Within HSE06+D3(BJ), the (100) surface of Al5PAs4 (space group Imm2) (8.0 Å film) is found to have a theoretical band-gap energy of 1.88 eV.

In2GaAl2Sb5 (space group Imm2) was studied in PBE (remark: doubtful: the gap is so narrow that the bands may be crossed or inverted), where its theoretical band-gap energy equals 0.09 eV.

rock-salt stannous telluride was studied in PBE (remark: doubtful: the gap is so narrow that the bands may be crossed or inverted), where its theoretical band-gap energy equals 0.05 eV. When it is measured, the band gap is 0.18 eV (NaCl type, at L).

KLiTaNbO6 (space group F-43m) was studied in PBEsol, where its theoretical band-gap energy equals 1.85 eV.

Within HSE06, orthorhombic As3Ga3InP (space group Amm2) is found to have a theoretical band-gap energy of 0.95 eV.

The (001) facet of orthorhombic cadmium monoantimonide (CdSb) (space group Pbca) (4.4 Å slab) was studied in PBE, where its theoretical band-gap energy equals 1.04 eV. When bulk CdSb (Pbca) is measured, the band gap is 0.45 eV (298 K).

orthorhombic ordered Al0.5Ga0.5N (space group Pca21) was studied in PBE, where its theoretical band-gap energy equals 2.85 eV.

The (11-20) surface of Pb3Cd2S3Te2 (space group R3m) (8.4 Å film) was studied in PBEsol, where its theoretical band-gap energy equals 1.04 eV.

PtCuAl4 (space group P4/mmm) was studied in LDA, where its theoretical band-gap energy equals 0.00 eV.

The (11-20) facet of trigonal FeMnPt (space group P3m1) (6.4 Å slab) was studied in LDA (remark: doubtful), where its theoretical band-gap energy equals 0.00 eV.

The (111) facet of cubic In3Lu (space group Pm-3m) (10.3 Å slab) was studied in PBE, where its theoretical band-gap energy equals 0.00 eV. As measured, bulk In3Lu (AuCu3 type, Pm-3m) has a band gap of 0 eV (a metal, no gap).

Within PBE, the (100) facet of orthorhombic AlPd4Zn (space group Pmn21) (8.1 Å slab) is found to have a theoretical band-gap energy of 0.00 eV.

Within vdW-DF-cx, the (10-10) facet of trigonal Au3CoCu2Sn6 (space group P-3m1) (3.6 Å slab) is found to have a theoretical band-gap energy of 0.00 eV.

Within MS2, Zr3GeSi2N8 (space group Pm) is found to have a theoretical band-gap energy of 2.25 eV.

Within HSE06@PBE, monoclinic Al3As3Ga3P2Sb (space group Cm) is found to have a theoretical band-gap energy of 1.39 eV.

Within PBEsol0, tetragonal ordered ZnS0.5Se0.5 (space group P-4m2) is found to have a theoretical band-gap energy of 3.39 eV.

Within LDA, diamond-cubic germanium is found to have a theoretical band-gap energy of 0.29 eV.

orthorhombic ditantalum pentoxide (Ta2O5) (space group Pbam) was studied in r²SCAN, where its theoretical band-gap energy equals 3.43 eV. Experiment gives Ta2O5 (phase not stated) a band gap of 4.2 eV (300 K).

Within r²SCANh, the (11-20) facet of trigonal Mg2S3SeZn2 (space group P3m1) (7.9 Å slab) is found to have a theoretical band-gap energy of 3.77 eV.

Within PBE, the (010) facet of monoclinic NiPtRu2 (space group Cm) (8.0 Å slab) is found to have a theoretical band-gap energy of 0.00 eV.

tetragonal GaN3Sc2 (space group I4/mmm) was studied in PBE, where its theoretical band-gap energy equals 0.42 eV.

A sheet of InSbTeSe2 was studied in HSE06, where its theoretical band-gap energy equals 1.01 eV.

tetragonal BaHf2O6Sr (space group P4/mmm) was studied in HSE06@PBE, where its theoretical band-gap energy equals 5.40 eV.

The (11-20) facet of hexagonal LaRu3SbSi (space group P-6m2) (5.7 Å slab) was studied in PBE, where its theoretical band-gap energy equals 0.00 eV.